1. Ag5 Bi1 Te6 (C2/m), neutral bismuth-on-tellurium antisite defect (site 2 of 2), 36-atom cell, chemical potentials of the pure elements: r2SCAN+SOC (remark: doubtful: it includes the strain energy of another functional's geometry) energy of formation 0.3 eV
2. delafossite ScCuO2 (R-3m), (11-20) facet, 6.4-Å-thick slab: r2SCAN+D3(BJ)-ATM valence band maximum below the vacuum level 4.3 eV
3. cubic BaSnO3, substitutional chromium impurity at the tin site, site fraction 1/8: r2SCAN total spin magnetic moment of the cell 2 μ_B, largest single-site spin moment (m_max) 1.952 μ_B
4. Cr2 Ta1 (Fd-3m): HSE03 density of states within about 0.4 eV of the Fermi energy 0.690 states/eV per atom